Simulation summary

r2SCAN on HSE06 geometries predicts that Cu on Si's site in 4H-SiC (space group P63mc) (4H polytype, charge -1, spin 1, on the hexagonal site of Si, about C3v symmetry, nucleus: C with 3 Si at 1.84 to 1.85 Å and 1 Cu at 2.02 Å, 2.02 Å from the atom with the most spin, mean of 3 alike) (remark: not fully relaxed; in a test radical the isotropic part was over 25% off the all-electron value) has an isotropic ¹³C hyperfine coupling constant of 35.2 MHz and an axial component b of the carbon-13 hyperfine tensor (A∥ = a + 2b) of 14.1 MHz.
dielectric-dependent range-separated hybrid r2SCAN gives O-for-Se substitution in a suspended 2H Janus MoSSe monolayer a q at E_F = E_VBM + E_g/2 of 0.00 e and a single stable charge state of 0.00 e.
DFT (r2SCAN) gives P21/c ZrO2 with 6.25% of the cations replaced by Mn, charge-balanced by O vacancies at 3.12% site concentration (zero external stress, random alloy modelled by one Zr30Mn2O62 SQS) (remark: not checked against measurements) a one third of the trace of the optical dielectric tensor of 4.80.
rev-vdW-DF2 predicts that the band of the C-H stretch of CH2 bonded to C and N (mixed with the symmetric C-H stretch of CH3 bonded to N; the lower in wavenumber of 2 such; one mode per cell) at the reacting site after the step O-H* + Hf(NEtMe)4 → O-Hf(NEtMe)3* + HNEtMe on Ge(100)-(2×1) surface made up of H–Ge–Ge–OH dimers with all OH groups on one side of the row (simulation cell of 1.3 nm²) (remark: not checked against measurements; the product may have lower forms) has a surface-normal component of the infrared intensity per cell of 1.0 km/mol.
r2SCAN-D4/SMD//B3LYP-D4 predicts that rupture of the Si–O bond of Si(OH)3-OSiH3 (a molecular model of SiO2) on attack by acetic acid in water (3 extra explicit H2O, [etchant] = 1 M, associative pathway) (remark: this method missed its lab check; in ωB97M-V/SMD it lies below a neighboring minimum, so is no barrier from that side) has a free energy of the second transition state (Si–O bond breaking and hydrogen transfer) with respect to the isolated reactants at 25 °C of 73.5 kJ/mol.
DFT (r2SCAN) gives zinc blende Al0.67Sc0.33N with Y on 12.5% of the cation sites (stress-free, one quasi-random Al26Sc16Y6N48 cell) (remark: not checked against measurements) a unit-cell parameter a of 4.645 Å.
DFT (r2SCAN) gives a Zn atom (bonded to 4 O; 3.13 Å from the defect) at interstitial H (charge +1; as a hydroxyl; nearest metals Zn at 2.3 Å, Zn at 2.5 Å, In at 2.5 Å, In at 2.7 Å and In at 2.9 Å) in amorphous In-Ga-Zn oxide (In:Ga:Zn = 5:1:6) (remark: such values missed their lab check; a learned potential made the glass) a ⁶⁷Zn NMR quadrupolar coupling parameter C_Q of -17.3 MHz and an EFG tensor asymmetry of 0.72.
HSE06-D3(BJ)//r2SCAN+rVV10 predicts that the reaction C6H5S* + H2O → PhSH + OH* at a full inhibitor layer of benzenethiol (bound by PhSH + NH2* → C6H5S* + NH3; 3.4 per nm²) on amorphous Si3N4, surface groups: 4.3 NH2/nm² + 4.3 NH/nm² (supercell area of 1.16 nm²) (remark: r2SCAN+rVV10 missed its lab check on layers' densities and losses; its edge-sharing tetrahedra may be unusually reactive; one patch of a glass that a learned potential made; the slab has a lower form) has a ΔE‡ (from the adsorbed state) of 1.37 eV, an energy of the transition state with respect to the separated reactants of 1.07 eV, a reaction energy to the adsorbed products, relative to the separated reactants of -0.50 eV, an E(separated products) − E(separated reactants) of 0.19 eV and a ΔE_des (gaseous product) of 0.69 eV.
r2SCAN+rVV10 predicts that a Cl atom (in Cl3Si; bonded to Si) of reacted SiCl4 (split into Cl3Si (on Hf and O) and Cl (on Hf)) on clean (-111) face of HfO2 in the monoclinic phase (adsorbed at an areal density of 0.76/nm²) (remark: other products may be lower) has a Cl-Si bond distance of 2.01 Å and a vertical offset Δz from the highest non-H atom of the pre-adsorption surface of 3.0 Å.
HISS gives an O vacancy with 2 N in place of 2 O beside it near the interface of amorphous Al2O3 on bixbyite In2O3(001) (0.1 Å into the amorphous Al2O3 from interface 1) (remark: one site in one model; includes a wider rearrangement of the stack; the same calculation in HSE06 missed its lab check) a thermodynamic charge transition level ε(+3/+2) above the valence-band maximum of bixbyite In2O3 of 1.53 eV and a thermodynamic charge transition level ε(+2/0) above the valence-band maximum of bixbyite In2O3 of 2.21 eV.
RPBE//rev-vdW-DF2 gives the reaction Al(C2H5)3* → Al(C2H5)2* + C2H5* on Al-terminated RuAl(100) precovered with 4.7 C2H5 per nm² (A = 1.07 nm²) (remark: the barrier may be too high, as the path starts above the reactants' lowest state; the layer rearranges into a higher form than its reference, and a lower one may exist; it binds differently on the clean surface) a ΔE_TS relative to the clean surface (gas-phase reference for both) of 3.08 eV.
transition-state theory on optB88-vdW//r2SCAN+rVV10 gives the reaction O-H* + Hf(NMe2)4 → O-Hf(NMe2)3* + HNMe2 (Hf(NMe2)4 = tetrakis(dimethylamido)hafnium) at a full inhibitor layer of ethanol (bound by EtOH + OH* → C2H5O* + H2O; 5.4 per nm²), less one molecule per cell, on amorphous Al2O3 with 7.2 OH per nm² (1.11 nm² cell, gas at 10 Pa) (remark: not checked against measurements; from a constrained structure, not a true saddle; one patch of a glass that a learned potential made; the slab has a lower form; with estimated vibrations) a log10 of the first-order rate constant for reaction of the adsorbed species, in s⁻¹, at 250 °C of -3.9.
DFT (r2SCAN) gives a Sc_C center in cubic diamond (C) (lowest-energy structure taken separately for each charge) (remark: the spin is unsure) a P_min (q = +1, E_F at VBM), lowest principal value of the elastic dipole tensor P_ij (P > 0 for expansion) of 24.1 eV, an elastic dipole P_mid (intermediate eigenvalue, positive for outward expansion of the crystal), charge +1, E_F = VBM of 31.8 eV and a largest eigenvalue of the defect force-dipole tensor at charge +1, with the Fermi level at the valence band edge (positive when the defect expands the lattice) of 53.1 eV.
ωB97X-D3(BJ) predicts that gaseous AlH2(OEt)⁻ (doublet, anion of: ethoxodihydridoaluminium) has a zero-point energy E_ZP of 2.225 eV.
DD-r2SCAN predicts that a Rh_Hf center in ordered Hf0.5Zr0.5O2 (space group Pc) (alloy with ordered site occupancies, energetically preferred defect structure taken separately for each charge) (remark: not checked against measurements) has a charge-state -1 relaxation volume, Fermi level pinned to the valence band edge of 1.1 Å3, a relaxation volume of the defect with charge -1, electron chemical potential at the CBM of -1.1 Å3, a rate of change of the formation energy with equibiaxial tensile strain in (001), charge -1, Fermi level at the top of the valence band of 0 meV/% and a ∂E_form/∂ε for [100] uniaxial loading with free lateral relaxation, tensile strain positive, charge -1, Fermi energy at the VBM of 4 meV/%.
r2SCAN+rVV10 predicts that one H2O molecule in amorphous-phase TiO2 (solute at rest in its lowest-energy site in one amorphous cell, centred 2.31 Å from the nearest atom of the solute-free host, minimum solute–host separation r(H–O) = 1.58 Å) (remark: a learned potential made the glass; for the intact gas, which may also react with the glass) has a highest harmonic vibrational wavenumber of the guest in the rigid glass of 3620 1/cm, an ω_harm of the guest (2nd highest mode, fixed host) of 3030 1/cm, a harmonic wavenumber ν̃ of the 3rd highest guest mode in a rigid glass matrix of 1590 1/cm, a rigid-host harmonic frequency ω of guest mode 4 (in descending order of frequency) of 860 1/cm, a rigid-host harmonic frequency ω of guest mode 5 (in descending order of frequency) of 670 1/cm and a rigid-host harmonic frequency ω of guest mode 6 (in descending order of frequency) of 560 1/cm.
PBE0-D3(BJ)/SMD//B3LYP-D4 predicts that the acid-hydrolytic rupture of the Si–N linkage of Si(NHSiH3)2F-NHSiH3 (a molecular model of silicon nitride) by H3O⁺ in aqueous media (3 extra explicit H2O, [etchant] = 1 M, associative pathway) (remark: this method missed its lab check) has a ΔG(separated reactants → adduct IM3) at 25 °C of 9.9 kJ/mol, a ΔG‡ of TS4 (Si–N bond scission) measured from the separated reactants at 25 °C of 24.2 kJ/mol and a Gibbs energy ΔG of the post-reactive complex relative to the reactants at infinite separation (25 °C) of -28.8 kJ/mol.
PBE0-D3(BJ)//ωB97X-D3(BJ) predicts that the gas-phase dissociative ionization e⁻ + Mg(OH)(OEt) → Mg(OEt)⁺ + OH + 2 e⁻ (remark: not checked against measurements) has a thermochemical threshold at 0 K of 11.74 eV.
r2SCAN+rVV10 predicts that the etch step (*O)2SiF2 + HCl(g) + H2O(g) → (*O)SiClF2 + *OH + H2O(g) (HCl breaking the Si-O back bond, with H2O as the proton's relay; once the site has reacted with 1 HF) on amorphous SiO2 (4.1 OH/nm²) (reactant-state bonds at one Si centre: r(Si–F) = 1.57/1.58 Å, r(Si–O) = 1.59/1.61 Å, cell area = 1.45 nm²) (remark: not checked against measurements; one patch of a glass that a learned potential made; one site of one small amorphous model; the surface is metastable, as it has a lower form) has a co-adsorption energy of both molecules before reaction (negative if bound) of -1.24 eV, an energy of reaction between the separated reactants and the separated products of -0.03 eV, a best-site net reaction energy including product desorption, relative to the separated reactants of -0.13 eV, a ΔE from separated reactants to adsorbed products, prior to desorption of -0.54 eV and an energy to desorb the gaseous product of 0.51 eV.
DFT (r2SCAN) predicts that a Zn atom (bonded to 4 O; 3.91 Å from the defect) at an O vacancy holding two H (charge +2; as one H on metal and a hydroxyl; the missing O was bonded to 2 In and 2 Ga; nearest metals Ga at 1.8 Å, Ga at 2.2 Å, In at 2.4 Å, In at 2.5 Å and Zn at 3.5 Å) in amorphous In-Ga-Zn oxide (In:Ga:Zn = 4:2:3) (remark: not checked against measurements; a learned potential made the glass; without the cell's charged background, about 0.2 eV higher per unit of positive charge; with the core hole its sign may differ) has a Zn 1s BE shift (initial state only) vs. mean Zn BE of the defect-free film of -0.06 eV and a Zn 1s binding energy shift without final-state effects, relative to the same atom in the absence of the defect of 0.14 eV.
transition-state theory on ωB97M-V//PBE0-D3(BJ) predicts that the gas-phase reaction SnH3(OMe) → SnH4 + HCHO (remark: not checked against measurements) has a log10 of the high-pressure-limit rate constant in s⁻¹ at 200 °C of -12.5, a log10 of the high-pressure-limit rate constant in s⁻¹ at 300 °C of -8.0 and a log10 of the high-pressure-limit rate constant in s⁻¹ at 400 °C of -4.9.
rev-vdW-DF2//r2SCAN+rVV10 gives SO2 adsorbed on bare monoclinic ZrO2(-111) (coverage 0.75 per nm², intact) (remark: not checked against measurements) an E_ads (negative for stable adsorption) of -1.95 eV.
r2SCAN with semicore states gives an O atom (bonded to 1 Ga and 3 Zn at 1.96 to 2.11 Å) in low-density non-crystalline InGaZnO4 (mass density 5.53 g/cm³) (quenched sample no. 3, free of defects) (remark: such values missed their lab check; a learned potential made the glass) an oxygen-17 quadrupolar coupling C_Q of 1.77 MHz.
optB88-vdW//rev-vdW-DF2 predicts that the reaction Zn(iPr-amd)* → Zn* + iPr-amd* on Co(0001) (iPr-amd: N,N'-diisopropylacetamidinate) (remark: this method puts whole depositions too far uphill) has a Δ_rE for separately adsorbed species of -0.21 eV.